First-principles data

Crystal & Space group & Case & Functional & Result & experimental value \\
\hline
calcite-type scandium orthoborate & R$\bar{3}$c & at the lattice parameters of InBO$_{3}$ & optB88-vdW & calculated E$_{g}$ (direct) 4.004 eV & - \\
BAl2N3 & I-4m2 & - & PET-MAD-S 1.6 (machine-learned potential) & min. optical phonon freq. at Γ (imag. as negative) 278.9 cm^-1 & - \\
AlI3O9 & P63 & - & r²SCAN & volume 14.2 Å³ per atom & - \\
Al$_{2}$N$_{4}$ScY & Pm & - & GGA-PBEsol & density 3.851 g cm⁻³; average distance from each atom to its closest neighbor 1.953 Å; cell length a 5.284 Å; b 3.387 Å; unit-cell parameter c 5.876 Å; lattice parameter β (conventional cell) 90.17 degrees & - \\
C$_{2}$SiTa & P3m1 & - & PET-OMat-S (machine-learned potential) & E$_{f}$ 0.08 eV/atom & - \\
SnZnSeTe & R3m & - & GGA-PBEsol & E$_{f}$ -0.29 eV/atom & - \\
CsLi$_{3}$S$_{2}$ & P$\bar{3}$m1 & +2% (0001) biaxial strain & r²SCAN & calculated E$_{g}$ (direct) 3.273 eV & - \\
rock-salt calcium monoselenide & Fm$\bar{3}$m & [110] axis strained by +1.5%, remaining dimensions unchanged & GW (G0W0 from PBE) & calculated E$_{g}$ (direct) 4.281 eV & unstrained CaSe (NaCl structure, Fm-3m): smallest direct gap 4.9 eV (2 K, at X) \\
WNbS3Se & Pm & - & PBE+D3(BJ) & density 6.699 g cm⁻³; average distance from each atom to its closest neighbor 2.438 Å; cell length a 5.647 Å; b 3.261 Å; unit-cell parameter c 12.16 Å; lattice parameter β (conventional cell) 90.10 degrees & - \\
Br$_{2}$Li$_{4}$S$_{2}$Sr & P4/mmm & - & HSE06@PBE & calculated VBM–CBM gap 3.83 eV & - \\
Al$_{2}$InN$_{4}$Y & P$\bar{4}$2m & - & PET-OMat-S (machine-learned potential) & volume 13.7 Å³ per atom & - \\
Ge$_{7}$Si$_{6}$Sn & R3m & uniaxial strain ∥ [0001]: +1% & GGA-PBEsol & average transverse strain -0.172 % & - \\
TaBiBr & R3m & at 1 GPa & rev-vdW-DF2 & cell length a 3.290 Å; unit-cell parameter c 46.33 Å; density 10.78 g cm⁻³; average distance from each atom to its closest neighbor 2.852 Å; mean Bi-site bond distance (CN = 3) 3.022 Å & - \\
CaO$_{6}$Ru$_{2}$Sr & I$\bar{4}$2m & - & GGA-PBEsol & volume 11.6 Å³ per atom & - \\
BiCdLi & F$\bar{4}$3m & - & GGA-PBEsol & density 6.964 g cm⁻³; average distance from each atom to its closest neighbor 2.940 Å; cell length a 6.791 Å; mean Cd-site bond distance (CN = 4) 2.940 Å & - \\
Pb$_{6}$Se$_{7}$Sn & I4/mmm & - & GFN1-xTB (tight binding) & elastic stiffness constant C$_{44}$ 14.30 GPa; polycrystalline Poisson's ratio ν (Hill average) 0.299; speed of sound (longitudinal, polycrystalline) 4.178 km s⁻¹; transverse acoustic velocity v$_{T}$ in polycrystalline form 2.235 km s⁻¹; Debye temperature from elastic constants 252.7 K & - \\